{"formula": "thermal ALD Ru on Ru(0001), pulse sequence [RuCl₂(CO)₃]2 → NH₃ → H₂", "case": "doses: 10 Pa for 2 s then 100 Pa for 10 s then 100 Pa for 10 s, with 5 s purges", "xc": "a mean-field microkinetic model on r²SCAN+rVV10//rev-vdW-DF2 (worse than guessing on published processes)", "remark": "this model missed its lab check; the model has no sink for the precursor's carbon, so any that stays limits growth", "T_min of the ALD window (scan range 50–400 °C) [°C]": 175}
{"formula": "adsorbed CH₃C(O)N on Co(0001)", "xc": "optB88-vdW//rev-vdW-DF2", "remark": "the same calculation in rev-vdW-DF2 missed its lab check", "formation energy referenced to gas-phase CH₄, NH₃, H₂O and H₂ [eV]": 1.72}
{"formula": "OH-terminated amorphous SiO₂ (4.1 OH nm⁻²)", "case": "reaction [C4H12NSi]* + Ru(C6H6)(chd) → [C4H12NSi]Ru(C6H6)* + chd (Ru(C6H6)(chd) = (benzene)(1,3-cyclohexadiene)ruthenium) at a full inhibitor layer of bis(dimethylamino)dimethylsilane (bound by SiMe2(NMe2)2 + H* → SiC4H12N* + C2H7N; 2.1 per nm²), less one molecule per cell,, cell footprint 1.45 nm², gas pressure set to 10 Pa", "xc": "transition-state theory on HSE06-D3(BJ)//r²SCAN+rVV10", "remark": "not checked against measurements; a spectator ligand has slipped on or left its metal; an unconfirmed saddle; one patch of a glass that a learned potential made; the reference layer relaxed to a lower form; the slab has a lower form; with estimated vibrations", "log10 of the site-normalized net reaction rate in s⁻¹ at 150 °C, with competing channels neglected": -25.6, "log10 of the site-normalized net reaction rate in s⁻¹ at 250 °C, with competing channels neglected": -21.0, "log10 of the site-normalized net reaction rate in s⁻¹ at 350 °C, with competing channels neglected": -17.9}
{"formula": "amorphous InGaZnO4 of low density (5.53 g/cm³)", "case": "Ga atom (bonded to 4 O; 3.99 Å from the defect) at interstitial H (charge -1; as a hydroxyl; nearest metals In at 2.5 Å, In at 2.7 Å, Zn at 2.7 Å, In at 2.7 Å and In at 2.9 Å)", "xc": "r²SCAN", "remark": "such values missed their lab check; a learned potential made the glass; metals trap two of the electrons, and in HSE06 such forms are almost never as stable as charge +1; includes a lasting rearrangement of the glass", "C_Q (e²qQ/h) of ⁷¹Ga [MHz]": -25.2, "EFG asymmetry parameter η": 0.49}
{"formula": "gas-phase ion-pair formation e⁻ + dmbd → CH3C(CH2)C(CH)CH3⁺ (rearranged) + H⁻ + e⁻", "case": "parent molecule: 2,3-dimethyl-1,3-butadiene", "xc": "r²SCAN-D4//ωB97X-D3(BJ)", "remark": "not checked against measurements", "thermodynamic threshold (T = 0 K) [eV]": 10.07}
{"formula": "amorphous HfO2 with 6.7 OH per nm²", "case": "reaction O-H* + Hf(MeCp)2Me(OMe) → O-Hf(MeCp)2Me* + MeOH (Hf(MeCp)2Me(OMe) = methoxo(methyl)bis(methylcyclopentadienyl)hafnium) at a full inhibitor layer of bis(dimethylamino)dimethylsilane (bound by SiMe2(NMe2)2 + H* → SiC4H12N* + C2H7N; 1.7 per nm²), 1.19 nm² cell, gas at 10 Pa", "xc": "transition-state theory on optB88-vdW//r²SCAN+rVV10", "remark": "not checked against measurements; a product has no bond to the surface, and might desorb; a surface atom is drawn up, over an unknown barrier; from a constrained structure, not a true saddle; one patch of a glass that a learned potential made; with estimated vibrations", "log10 of the back-reaction rate constant in s⁻¹ at 250 °C": 5.4}
{"formula": "single Bi atom adsorbed on the bare Ta-terminated θ-TaN(0001) surface", "xc": "rev-vdW-DF2", "remark": "the same calculation in r2SCAN+rVV10 missed its lab check on metal adatoms", "adatom adsorption energy, E_ads = E(slab+atom) − E(slab) − E(atom) [eV]": -4.762}
{"formula": "the gas-phase ligand exchange Mo(CH2CHCH2)Cp(CO)2 + Zn(C2H5)2 → Mo(C2H5)Cp(CO)2 + Zn(CH2CHCH2)(C2H5)", "xc": "PBE0-D3(BJ)//ωB97X-D3(BJ)", "remark": "not checked against measurements", "enthalpy of the singlet transition state for step 1 of 2 relative to the separated reactants at 298 K [kJ/mol]": 119.2}
{"formula": "platinum silicide", "sg": "Pnma", "case": "(201) surface, outer planes as cut: Si/Pt/PtSi/PtSi at depths of 0.0/0.3/0.6/1.7 Å, axes: 5.7 × 3.6 × 6.0 Å", "xc": "rev-vdW-DF2", "remark": "not checked against measurements", "workfunction [eV]": 5.12, "expt.": "PtSi (Pnma): work function 5.4 eV (approximate mid-value of reported values)"}
{"formula": "hexagonal lanthanum(III) oxide", "sg": "P-3m1", "case": "Si–vacancy defect pair (SiLa–VLa), charge -2, atom: O with 1 Si at 1.64 Å and 3 La at 2.55 to 3.21 Å, 1.6 Å from the defect", "xc": "r²SCAN ΔSCF", "remark": "such values missed their lab check", "O 1s XPS chemical shift vs. the equivalent site in the defect-free crystal [eV]": 0.66, "O 1s XPS chemical shift vs. the mean of all oxygen sites in the defect-free crystal [eV]": 0.79, "initial-state term of ΔE_B(O 1s) (defective minus perfect crystal, same site) [eV]": 0.00, "core-hole screening component of the oxygen 1s XPS chemical shift vs. the same crystallographic site in the defect-free crystal [eV]": 0.66}
{"formula": "Si–O bond-breaking reaction in the etching of SiO₂ by aqueous HF₂⁻ with NH₄⁺, modeled by the Si(OSiH₃)₂(OH)-OSiH₃ cluster", "case": "3 additional explicit water molecules, 1 M preassociated etchant, associative pathway", "xc": "ωB97M-V/SMD//B3LYP-D4", "remark": "this method missed its lab check", "G_rel of the reactant complex (RC) at 25 °C, with the infinitely separated reactants set to zero [kJ/mol]": 22.2, "activation free energy from the separated reactants to the first transition state (Si–F bond formation) at 25 °C [kJ/mol]": 56.1, "Gibbs energy change from the separated reactants to the first intermediate (adduct) at 25 °C [kJ/mol]": 36.9, "G(TS2) − G(separated reactants) for H transfer at 25 °C [kJ/mol]": 46.1, "Gibbs free energy of the second intermediate (adduct) relative to the separated reactants at 25 °C [kJ/mol]": 39.0, "free energy at 25 °C of the third activated complex (cleavage of the Si-O bond) with the separated reactants taken as zero [kJ/mol]": 49.2}
{"formula": "one Rh atom on free-standing monolayer 1T-HfS2 with one S vacancy in the upper face", "case": "where it lands from below", "xc": "r²SCAN+rVV10", "remark": "the spin state depends on the k-mesh", "local magnetic moment on the Rh atom from Hirshfeld partitioning [Bohr magnetons]": 0.00, "total magnetic moment [Bohr magnetons]": 1}
{"formula": "Ge-substituted perovskite SrTiO₃ (1 Ge on Ti sites per 8 formula units)", "case": "monodomain R-3 crystal, stress-free lattice, a ≤ b ≤ c in the pseudocubic frame, fixed-strain values at 0 K", "xc": "LDA", "remark": "the same calculation in r2SCAN+rVV10 missed its lab check; functionals disagree over twofold along one direction; functionals disagree on whether it's polar; its symmetry isn't settled; omits the quantum motion that keeps real SrTiO3 non-polar", "mean static dielectric constant ε_0": 251, "static dielectric constant along a": 251, "b-axis static dielectric constant": 251, "static dielectric constant along c": 251}
{"formula": "bixbyite indium sesquioxide", "case": "diffusion of the N_{O}-V_{O} complex, path: the lowest for long-range travel, charge +1", "xc": "r²SCAN", "remark": "a rival form or path lies close; not checked against measurements", "energy barrier to migration with the cell volume changed hydrostatically by -1.5% [eV]": 1.726, "energy barrier to migration with the cell volume changed hydrostatically by +1.5% [eV]": 1.594, "migration energy at -2% biaxial strain in the (001) plane for the most favorable orientation [eV]": 1.703, "migration energy at +2% biaxial strain in the (001) plane for the most favorable orientation [eV]": 1.511, "E_m under [110] uniaxial stress at -1% strain (most favourable orientation) [eV]": 1.665, "E_m under [110] uniaxial stress at +1% strain (most favourable orientation) [eV]": 1.626}
{"formula": "gaseous B(CF3)2⁻", "case": "triplet, anion of: bis(trifluoromethyl)boron", "xc": "ωB97X-D3(BJ)", "remark": "a ground state's spin is unsure", "zero-point energy correction [eV]": 0.802}
{"formula": "indium zinc oxide (amorphous, 1 In per 3 Zn)", "case": "O atom (bonded to 2 In and 2 Zn; 3.47 Å from the defect) at an O vacancy holding one H (charge +1; as H on metal; the missing O was bonded to 1 In and 3 Zn; nearest metals Zn at 1.7 Å, In at 2.1 Å, Zn at 2.2 Å, Zn at 2.5 Å and Zn at 3.1 Å)", "xc": "LAK on r²SCAN geometries", "remark": "such values missed their lab check; a learned potential made the glass", "electric quadrupole coupling constant C_Q of the O-17 nucleus [MHz]": -1.86}
{"formula": "LiIrAl₂", "sg": "Fm-3m", "xc": "r²SCAN + SOC", "remark": "not checked against measurements", "(ħω_p)² [eV²]": 46.5}
{"formula": "elementary step MoO₂Cl₂* → MoOCl₂* + O* on Si-terminated MoSi₂(112) (tetragonal phase) at an initial O* coverage of 7.3 nm⁻²", "case": "cell cross-section 1.24 nm^2", "xc": "r²SCAN+rVV10//rev-vdW-DF2", "remark": "the same calculation in rev-vdW-DF2 missed its lab check on clean surfaces' barriers; the layer has a lower arrangement that the search missed; the surface itself rearranges; may include a further rebuilding of the surface; only an estimate, as no saddle converged; the clean surface's value is doubtful", "change in apparent activation energy relative to the clean surface, both measured from the gas phase [eV]": -0.62}
{"formula": "wurtzite GaN", "sg": "P63mc", "case": "interstitial Ti, charge +3, spin 1/2, about Cs symmetry, nucleus: Ga with 4 N at 1.93 to 2.05 Å, 4.2 Å from the atom with the most spin, mean of 2 alike", "xc": "PBEsol on HSE06 geometries", "⁶⁹Ga quadrupole coupling constant [MHz]": 26.5, "Voronoi atomic spin population ρ [electrons]": 0.001}
{"formula": "Si₂N₂O (amorphous, surface groups per nm²: 1.7 NH₂, 3.4 OH, 3.4 NH)", "case": "etch step (*NH)2(*O)SiF + HF(g) + H2O(g) → (*NH)2SiF2 + *OH + H2O(g) (HF breaking the Si-O back bond, with H2O as the proton's relay), initial-state bond distances at the Si site: 1.59 Å to F, 1.64 Å to O, 1.69 and 1.71 Å to N, with the 1.64 Å bond breaking, surface cell of 1.18 nm²", "xc": "HSE06-D3(BJ)//r²SCAN+rVV10", "remark": "one patch of a glass that a learned potential made; one site of one small amorphous model; the surface is metastable, as it has a lower form", "theoretical thin-slab bandgap (before the etch step, surface states included) [eV]": 5.19, "slab HOMO energy vs. vacuum before the reaction step [eV]": -6.20, "LUMO level of the slab before the etch step (E_vac = 0) [eV]": -1.01, "theoretical electronic band gap of the thin slab in the transition structure, with surface states included [eV]": 4.94}
{"formula": "gaseous Rh(NH2)(chd)", "case": "name: amido(1,3-cyclohexadiene)rhodium", "xc": "binary-encounter-Bethe (BEB) theory on Hartree-Fock orbitals with an ωB97M-V threshold", "remark": "not checked against measurements; Hartree-Fock's electronic state may differ from DFT's", "total electron-impact ionization cross section at 50 eV [Å²]": 20.8, "total electron-impact ionization cross section at 70 eV [Å²]": 22.1, "total electron-impact ionization cross section at 100 eV [Å²]": 21.7, "total electron-impact ionization cross section at 200 eV [Å²]": 17.5, "total electron-impact ionization cross section at 500 eV [Å²]": 10.4, "total electron-impact ionization cross section at 1000 eV [Å²]": 6.34}
{"formula": "cyclo-CH₂CH₂CH₂CHCH adsorbed on the Al/Ni-terminated NiAl(110) surface", "xc": "r²SCAN+rVV10//rev-vdW-DF2", "remark": "the same calculation in rev-vdW-DF2 missed its lab check on binding energies", "Gibbs adsorption energy within the harmonic approximation at 200 °C and 10 Pa [eV]": 0.61, "Gibbs adsorption energy within the harmonic approximation at 300 °C and 10 Pa [eV]": 0.85, "Gibbs adsorption energy within the harmonic approximation at 400 °C and 10 Pa [eV]": 1.08}
{"formula": "amorphous SiC:H with a hydrogen content of 42 at.% (simulation cell Si₄₀C₄₄H₆₀)", "case": "one triplet O2 molecule, energetically preferred site in one glass model, centered 2.45 Å from the nearest atom of the unperturbed network, closest approach O–H at 2.41 Å", "xc": "rev-vdW-DF2 on r²SCAN+rVV10 geometries", "remark": "not checked against measurements; the glass is a bond-switching model; the search can miss sites where the gas takes an electron or reacts", "E(host + dissolved gas) − E(host) − E(free gas) [eV]": -0.23}
{"formula": "N-for-O substitution in amorphous In-Ga oxide with 1 In to every 1 Ga", "case": "O site, d(O–Ga) = 1.90, 1.92 Å and d(O–In) = 2.24 Å in the pristine structure, E_F = E_CBM, chemical potentials from ½N₂ and ½O₂", "xc": "r²SCAN", "remark": "a learned potential made the glass; not checked against measurements, and a related check on crystals missed; one site in one model; may include the glass's own relaxation; includes a lasting rearrangement of the glass", "energy of formation for charge state +1 [eV]": 4.94}
{"formula": "hydrogen-terminated Ge(001)-2×1 surface", "case": "reaction H* + H* → H2(g) (recombinative desorption) at the two atoms of one dimer (Ge-H and Ge-H), periodic surface cell, 2.56 nm²", "xc": "rev-vdW-DF2//r²SCAN+rVV10", "remark": "not checked against measurements", "reaction energy to the separated products [eV]": 0.97, "surface reaction energy excluding product desorption [eV]": 0.92, "E_des of the gaseous product [eV]": 0.06}
{"formula": "the reaction SiH3SiH2* → SiH3* + SiH2* on Mo(321)", "xc": "rev-vdW-DF2", "remark": "this method missed its lab check; an adsorbate has partly split; the barrier may be far too high, as the path may not begin at the reactant's lowest pose", "barrier height from the adsorbed reactant to the transition state [eV]": 0.69}
{"formula": "free-standing (111) slab of cubic (Fm-3m) ZrO₂ with 5 cation layers", "case": "at +1.5% biaxial strain, bare, held to its symmetry", "xc": "one-shot HSE06 on r²SCAN+rVV10 orbitals and geometries", "remark": "not checked against measurements; keeps its phase only while its symmetry is held; the k-mesh can miss a band edge", "bulk-referenced electron affinity (average of the two surfaces) [eV]": 2.70}
{"formula": "D022 niobium trialuminide", "case": "D0_22 structure, (001) single crystal, in-plane transport perpendicular to [100], fully diffuse surface scattering (p = 0)", "xc": "r²SCAN + a Boltzmann size-effect model", "remark": "not checked against measurements; its bulk resistivity comes from a calculation that missed its lab check", "resistivity of a 5 nm wide square wire at 295 K [uOhm cm]": 175, "resistivity of a 10 nm wide square wire at 295 K [uOhm cm]": 103, "resistivity of a 20 nm wide square wire at 295 K [uOhm cm]": 65.5}
{"formula": "H_i near the a-Al₂O₃/a-InGaZnO₄ interface", "case": "on the a-InGaZnO₄ side, 1.7 Å from interface 2, bonds: 1 O at charge +1, 1 In at charge -1", "xc": "HSE", "remark": "one site in one model", "total spin moment in charge state -1 [Bohr magnetons]": 0.00, "closest-neighbor bond length of the H atom, to In, charge state -1 [angstrom]": 1.786, "IAO charge on the hydrogen atom (q = -1) [e]": -0.22}
{"formula": "SiH₃N(CH₃)₂(ads) → SiH₂N(CH₃)₂(ads) + H(ads) on Si-terminated IrSi(011) (axes b < a < c)", "xc": "r²SCAN+rVV10//rev-vdW-DF2", "remark": "the same calculation in rev-vdW-DF2 missed its lab check; a pose with a barely broken bond is lower; it probably has a faster way to split; the saddle is mainly another motion than the bond's breaking", "barrier height from the adsorbed reactant to the transition state [eV]": 0.07}
{"formula": "F_i in a-In-Ga-O (In:Ga = 3:1)", "case": "mean over sites, Fermi level at the conduction band minimum, against ½F₂", "xc": "DD-PBE0", "remark": "a learned potential made the glass; not checked against measurements", "energy of formation for charge state -1 [eV]": -2.98}
{"formula": "beta-Ga2O3", "sg": "C2/m", "case": "N on O's site next to a vacancy of O, charge +1, on the Ga site with 4 O at 1.84 to 1.87 Å, the O site with 4 Ga at 1.87 to 2.08 Å and the O site with 4 Ga at 1.87 to 2.08 Å, atom: N with 4 Ga at 1.89 to 2.02 Å, part of the defect", "xc": "PBEsol ΔSCF on r²SCAN geometries", "remark": "such values missed their lab check", "N 1s XPS chemical shift vs. N on the O site (q = -1) [eV]": 1.17}